Simulation summary

## monoclinic Co₃Ag₂Cu₃ [No. 8], neutral Cu-site vacancy (next to 3 Ag, 5 Co and 4 Cu), 24-atom cell
vdW-DF2 results
electronic density of states near the Fermi level (within about 0.4 eV): 1.050 states/eV per atom
DOS spin polarization near EF: -70.22 %
total magnetization of the cell: 15.05 μ_B
largest single-site spin moment (m_max): 1.734 μ_B

## orthorhombic Ta₇Mo [No. 47], neutral Ta-site vacancy (site 4 of 5), 32-atom cell
r²SCAN+D3(BJ)-ATM results
electronic density of states near the Fermi level (within about 0.4 eV): 1.104 states/eV per atom

## trigonal Ru₃IrCo₃ [No. 156], Mn at the Ru position (site 6 of 6), 16.7% Mn
GGA-PBEsol results
electronic density of states near the Fermi level (within about 0.4 eV): 1.098 states/eV per atom
DOS spin polarization near EF: -8.95 %
total magnetization of the cell: 8.032 μ_B
largest single-site spin moment (m_max): 1.726 μ_B

## monoclinic Zr₂Ta₃Ge₄ [No. 14], Nb at the Ta position (14-fold site), 1 in 12
HSE results
electronic density of states near the Fermi level (within about 0.4 eV): 0.302 states/eV per atom

## Zr6AuGa [Pm-3], neutral Zr-on-Au antisite, 32-atom cell
HSE results
electronic density of states near the Fermi level (within about 0.4 eV): 0.822 states/eV per atom

## ZrTa2NbN4 [P-6m2], neutral Nb vacancy, 32-atom cell
r²SCAN results
electronic density of states near the Fermi level (within about 0.4 eV): 0.328 states/eV per atom

## tetragonal Sc₆ZrSe₈ [No. 139]
r²SCAN results
electronic density of states near the Fermi level (within about 0.4 eV): 0.570 states/eV per atom

## trigonal Cs₂TcF₆ [No. 164]
r²SCAN+SOC results
electronic density of states near the Fermi level (within about 0.4 eV): 0.891 states/eV per atom

## tetragonal Ru₅CoAl₆ [No. 123], neutral Ru-site vacancy (site 3 of 3), 24-atom cell
r²SCAN results
electronic density of states near the Fermi level (within about 0.4 eV): 0.631 states/eV per atom

## MgLa2Ga2 [P4/mbm]
GGA-PBEsol results
electronic density of states near the Fermi level (within about 0.4 eV): 1.078 states/eV per atom

## hexagonal CrNi₇ [No. 187], Au at the Ni position (site 3 of 3), 1 in 21
HISS results
electronic density of states near the Fermi level (within about 0.4 eV): 0.255 states/eV per atom
DOS spin polarization near EF: 0.24 %
largest single-site spin moment (m_max): 3.539 μ_B

## cubic MgIn₇ [No. 225], Cd at the Mg position, 1 in 4
r²SCAN results
remark: doubtful
electronic density of states near the Fermi level (within about 0.4 eV): 0.491 states/eV per atom

## tetragonal BaFeRhP₂ [No. 119], neutral Rh antisite on the Fe site, 25-atom cell
r²SCAN+rVV10 results
electronic density of states near the Fermi level (within about 0.4 eV): 0.456 states/eV per atom

## hexagonal Zr₃Ti₃Sn₂Pb [No. 189]
HSE results
electronic density of states near the Fermi level (within about 0.4 eV): 0.479 states/eV per atom

## cubic TiW₂ [No. 227]
SCAN results
electronic density of states near the Fermi level (within about 0.4 eV): 0.511 states/eV per atom

## orthorhombic Ba₆Cu₃AlGa₂₀ [No. 21]
HSE12s results
remark: doubtful
electronic density of states near the Fermi level (within about 0.4 eV): 0.300 states/eV per atom

## orthorhombic CoNi₃Cu₄ [No. 35], neutral Co-site vacancy, 32-atom cell
r²SCAN results
electronic density of states near the Fermi level (within about 0.4 eV): 0.813 states/eV per atom
DOS spin polarization near EF: -56.75 %
total magnetization of the cell: 11.71 μ_B
largest single-site spin moment (m_max): 2.037 μ_B

## trigonal Ta₂Nb₄C₃N₃ [No. 164]
GGA-PBEsol results
electronic density of states near the Fermi level (within about 0.4 eV): 0.337 states/eV per atom

## LaPt2Si2 [Fmmm]
GGA-PBEsol results
electronic density of states near the Fermi level (within about 0.4 eV): 0.621 states/eV per atom

## tetragonal Hf₂VGe₂ [No. 127]
LDA results
electronic density of states near the Fermi level (within about 0.4 eV): 0.656 states/eV per atom

## monoclinic Fe₂PtCo₄Ni₂ [No. 12]
GGA-PBEsol results
electronic density of states near the Fermi level (within about 0.4 eV): 1.103 states/eV per atom
DOS spin polarization near EF: -49.02 %
largest single-site spin moment (m_max): 2.642 μ_B
alloy formation enthalpy from the C2/m parent compounds Fe₂PtNi₆ and Fe₂PtCo₆: 5.928 meV atom⁻¹

## ZrCr6Ge6 [P6/mmm]
r²SCAN+rVV10 results
electronic density of states near the Fermi level (within about 0.4 eV): 0.725 states/eV per atom

## tetragonal YAu₂GaAl [No. 129], neutral Au-site vacancy (4-fold site), 30-atom cell
AM05 results
electronic density of states near the Fermi level (within about 0.4 eV): 0.486 states/eV per atom

## 1T-niobium(IV) sulfide [No. 164], Si at the S position, 2.78% Si
rVV10 results
remark: doubtful: the cells may differ in a second way, such as a distortion that only some of them made, so their differences needn't come from the stated change
electronic density of states near the Fermi level (within about 0.4 eV): 0.509 states/eV per atom